Computed values

We ran CCSD(T)//ωB97X-D3(BJ) on the gas-phase dissociative ionization e⁻ + BCl(OMe) → BCl⁺ + OCH3 + 2 e⁻ (remark: not checked against measurements) and found that its thermochemical threshold energy at 0 K is 14.02 eV.

We ran DD-r2SCAN on Zn substituting for La in hexagonal La2O3 (μ_tot(q = +2) = 3 μB, μ_tot(q = +1) = 2 μB) (remark: the same atoms are lower as another defect; the spin is unsure; from an extrapolated curve; such values missed their lab check) and found that its relaxation energy (charge +2, from the geometry of charge +1) is 1.04 eV and its Huang Rhys factor (charge +2, from the geometry of charge +1) is 38.

When the surface reaction SiH2OC(CH3)(CHC(CH3)(O))(ads) → acac(ads) + SiH2(ads) on PtSi(011) with Si termination (lattice parameters b < a < c) (acac: acetylacetonate) is calculated with rev-vdW-DF2 (remark: not checked against measurements), the reaction energy (each species adsorbed separately) is 0.47 eV.

When a native Zr interstitial in ZrAl [Cmcm, No. 63] (lowest-energy non-dumbbell interstitial found, in an open site) is calculated with DFT (r2SCAN), the relaxation volume (96-site supercell) is 22.7 Å³.

We ran HSE06 ΔSCF on r2SCAN geometries on a metal with a share of the trapped electrons at an O vacancy (charge 0) in amorphous InGaZnO4 of low density (5.53 g/cm³) (remark: not checked against measurements; a learned potential made the glass; some sites may ionize in a larger cell) and found that its core-level Zn 2p binding-energy shift (relative to its element's mean in the defect-free film, mean over 11 sites where that is Zn) is 0.06 eV, its core-level Zn 2p binding-energy shift (relative to its element's mean in the defect-free film, lowest of 11 sites where that is Zn) is -0.46 eV, its core-level Zn 2p binding-energy shift (relative to its element's mean in the defect-free film, highest of 11 sites where that is Zn) is 0.52 eV, its scatter (1σ) of the core-level Zn 2p binding-energy shift (over 11 sites where that is Zn) is 0.31 eV, its core-level Zn 2p binding-energy shift (relative to its element's mean in the defect-free film, mean over the 5 sites where it's bonded to 2 O) is 0.32 eV and its core-level Zn 2p binding-energy shift (relative to its element's mean in the defect-free film, mean over the 6 sites where it's bonded to 3 O) is -0.15 eV.

We ran r2SCAN+rVV10 on the Cu(111) surface carrying 4.6 adsorbed fluorine atoms per nm², with no termination before adsorption (A = 0.66 nm² per surface cell) and found that its mean Bader charge before the modification (surface Cu bonded to 1 F of the added atoms) is -0.03 e, its mean Bader charge after the modification (surface Cu bonded to 1 F of the added atoms) is 0.20 e, its mean length of the intact back bonds to Cu before the modification (surface Cu bonded to 1 F of the added atoms) is 2.513 Å and its mean length of the intact back bonds to Cu after the modification (surface Cu bonded to 1 F of the added atoms) is 2.519 Å.

We ran scalar-relativistic r2SCAN on an isolated pair of neutral Ti and Pt atoms (lowest electronic state found, head-on collision, by centre-of-mass energy) (remark: not checked against measurements) and found that its distance of closest approach (at 300 eV) is 0.853 Å, its distance of closest approach (at 1000 eV) is 0.636 Å and its distance of closest approach (at 3000 eV) is 0.4544 Å.

We ran RPBE//r2SCAN+rVV10 on the etch step (*N)2SiF2 + CH2F2(g) → (*N)SiF3 + *N(CH2F) (CH2F2 breaking the Si-N back bond; once the site has reacted with 1 HF; the site also has a dative bond to *NH2) on β-Si3N4(0001) with surface densities of 6.0 NH2/nm² and 6.0 NH/nm² (A = 1.50 nm² per surface cell) (remark: r2SCAN+rVV10 missed its lab check on barriers) and found that its activation barrier (from the adsorbed state) is 3.31 eV, its transition-state energy (relative to the separated reactants) is 3.29 eV and its reverse barrier is 1.94 eV.

We ran r2SCAN-D4//rev-vdW-DF2 on solid Ni(C4H10O2PS2)2 (C4H10O2PS2 has SMILES CCOP(=S)([S-])OCC) (crystal of discrete molecules packed in P21/c, 2 f.u. in the primitive cell) (remark: the same calculation in rev-vdW-DF2 missed its lab check on differences between like compounds; melting and decomposition are ignored; this method overstates metal-organics' vapor pressures, on average over tenfold; a very soft mode may overstate the entropy and pressure) and found that its log10 of the vapor pressure in Pa (25 °C) is -4.9, its log10 of the vapor pressure in Pa (125 °C) is 1.4, its log10 of the vapor pressure in Pa (175 °C) is 3.5, its log10 of the vapor pressure in Pa (225 °C) is 5.1 and its sublimation temperature at a vapor pressure of 1 Torr is 415 K.

When a C–B defect pair (C_O–B_Si) in low quartz (SiO2) (charge 0, spin 1/2, about C1 symmetry, nucleus: B with 2 O at 1.35 to 1.36 Å and 1 C at 1.55 Å, part of the defect, 1.55 Å from the atom with the most spin) is calculated with hybrid DFT (HSE06) (remark: in a test radical the isotropic part was over 25% off the all-electron value), the principal ¹¹B hyperfine value (smallest in size) is -30.1 MHz, the principal ¹¹B hyperfine value (middle in size) is -34.0 MHz, the principal ¹¹B hyperfine value (largest in size) is -37.4 MHz and the core-polarization part of the isotropic ¹¹B hyperfine coupling is 0.87 MHz.

When an isolated pair of neutral Ar and Sb atoms (lowest electronic state found) is calculated with scalar-relativistic r2SCAN, the highest occupied orbital energy (2 Å apart) is -3.76 eV, the highest occupied orbital energy (2.2 Å apart) is -3.89 eV, the highest occupied orbital energy (2.4 Å apart) is -4.01 eV, the highest occupied orbital energy (2.6 Å apart) is -4.43 eV, the highest occupied orbital energy (2.8 Å apart) is -4.88 eV and the highest occupied orbital energy (3 Å apart) is -5.21 eV.

When the aqueous reaction H2O + GeCl(OH)2(OGeH3) → GeH3(OH) + GeCl(OH)3 (undissociated molecules at 1 mol/L in pure water, no explicit solvent) is calculated with r2SCAN-D4/SMD//B3LYP-D4 (remark: checked against only a few measurements), the Gibbs energy of reaction at 25 °C is -3.3 kJ/mol.

We ran ωB97M-V//ωB97X-D3(BJ) on the reaction CrCl4(g) + e⁻ → CrCl3(g) + Cl⁻(g) (remark: not checked against measurements; unsure, as CCSD(T) disagrees) and found that its thermochemical threshold energy at 0 K is -1.32 eV.

When the removal of one surface atom as CF(g) on diamond(100)(2×1) + 11.9 F/nm², adsorbed on the bare symmetric-dimer surface (A = 1.01 nm² per surface cell) is calculated with r2SCAN+rVV10 (remark: not checked against measurements; an upper bound; r2SCAN+rVV10's magnetism here may be an artefact), the removal energy (at the easiest site found, with any ligands taken from the surface) is 8.48 eV.

When the reaction H* + Cl* → HCl(g) (recombinative desorption) at the two atoms of one dimer (Si-H and Ge-Cl) on clean Si(001)-(2×1) apart from the reaction site (lateral cell area of 2.36 nm²) is calculated with HSE06-D3(BJ)//r2SCAN+rVV10 (remark: r2SCAN+rVV10 missed its lab check on barriers; no saddle was found), the activation barrier is 2.25 eV.

When extra H atom at an interstitial site near the amorphous HfO2/amorphous In2O3 interface (z = 5.4 Å into a-HfO2 (z = 0 at interface 2), nearest bonded atoms 1 O at q = +1 and 2 Hf at q = -1) is calculated with hybrid DFT (HSE06) (remark: one site in one model; one charge is only metastable; this method missed its lab check; includes rebonding), the mass-weighted displacement ΔQ between the charge states (+1/-1) is 26.8 amu^½ Å.

We ran HISS on O interstitial in amorphous In-Ga-Zn-O (In:Ga:Zn = 1:1:2) (site forming a peroxide in charge state 0, one O bonded to Zn (2.01 Å) and In (2.17 Å), the other to Zn (1.97 Å) and In (2.29 Å), Fermi level at the CBM, relative to ½O2) (remark: a learned potential made the glass; not checked against measurements, and a related check on crystals missed; one site in one model; includes a lasting rearrangement of the glass) and found that its formation energy (charge -2) is -1.99 eV.

We ran ωB97M(2)//PBE0-D3(BJ) on the gas-phase reaction Ta(CH3)3Cl2 → Ta(CH3)Cl2 + C2H6 (remark: not checked against measurements; a ground state's spin is unsure) and found that its reaction enthalpy at 298 K is 168.5 kJ/mol.

We ran harmonic transition-state theory on optB88-vdW//rev-vdW-DF2 on Al(N(CH3)2)2* + ScCl3* → Al(N(CH3)2)2Cl* + ScCl2* on the Al/Sc-terminated Al3Sc(111) surface (remark: the same calculation in rev-vdW-DF2 missed its lab check on barriers) and found that its log10 of the forward rate constant in s⁻¹ (200 °C, per site at unit coverages) is 2.4, its log10 of the forward rate constant in s⁻¹ (300 °C, per site at unit coverages) is 4.1, its log10 of the forward rate constant in s⁻¹ (400 °C, per site at unit coverages) is 5.3 and its log10 of the backward rate constant in s⁻¹ (300 °C, per site at unit coverages) is 10.9.

We ran DFT (PBEsol) on Cs2Cu5Se4 [Cmcm, No. 63] (after r2SCAN structural relaxation, unit cell with a < c < b) and found that its product ρλ of resistivity and mean free path (constant mean free path, along a) is 19.3 ×10⁻¹⁶ Ω m², its product ρλ of resistivity and mean free path (constant mean free path, along b) is 478 ×10⁻¹⁶ Ω m², its product ρλ of resistivity and mean free path (constant mean free path, along c) is 146 ×10⁻¹⁶ Ω m² and its product ρλ of resistivity and mean free path (constant mean free path, from the conductivity's mean over directions) is 49.4 ×10⁻¹⁶ Ω m².

We ran HSE06 + Boltzmann transport with a constant mean free path on YZnGa [P63/mmc, No. 194] (DFT-r2SCAN optimised crystal structure) (remark: not checked against measurements) and found that its transverse orbital magnetoresistance Δρ/ρ (averaged over three axes, with field times mean free path at 100 T nm) is 1.8 %, its transverse orbital magnetoresistance Δρ/ρ (averaged over three axes, with field times mean free path at 1000 T nm) is 52 %, its longitudinal orbital magnetoresistance Δρ/ρ (averaged over three axes, with field times mean free path at 100 T nm) is 0.56 % and its longitudinal orbital magnetoresistance Δρ/ρ (averaged over three axes, with field times mean free path at 1000 T nm) is 10 %.

When the reaction Ru(chd)(CO)* → Ru(chd)* + CO* on Al-terminated RuAl(100) (chd: 1,3-cyclohexadiene) is calculated with rev-vdW-DF2 (remark: the saddle has no imaginary mode on a rigid slab), the Ru-C distance in the transition state (breaking bond) is 3.63 Å, the net Bader charge on the adsorbate in the transition state is -3.26 e and the zero-point correction to the forward barrier is -0.02 eV.

We ran DFT (r2SCAN) on an O atom (bonded to 1 In and 2 Zn; to 2 In and 2 Zn without the defect; 1.59 Å from the defect) at interstitial H (charge -1; as a hydroxyl; nearest metals In at 2.6 Å, Zn at 2.7 Å, In at 2.8 Å, Zn at 2.8 Å and Zn at 2.9 Å) in amorphous indium zinc oxide with an atomic In:Zn ratio of 1:2 (remark: not checked against measurements; a learned potential made the glass; metals trap two of the electrons, and in HSE06 such forms are almost never as stable as charge +1; includes a lasting rearrangement of the glass; without the cell's charged background, about 0.2 eV higher per unit of positive charge; with the core hole its sign may differ) and found that its initial-state O 1s binding-energy shift (relative to its element's mean in the defect-free film) is -0.33 eV and its initial-state O 1s binding-energy shift (relative to the same atom without the defect) is -0.22 eV.

We ran DFT (r2SCAN) on hydrogen interstitial at the Si-core Lomer edge dislocation in SiC [F-43m, No. 216] (Burgers vector 1/2⟨110⟩, line along ⟨110⟩, glide plane (001), core structure: 5/7 ring, one defect per 12.3 Å of line) (remark: this method missed its lab check in Si; the crystal between the cell's cores is strongly sheared) and found that its binding energy to the dislocation (positive if they attract, charge +1) is 2.23 eV.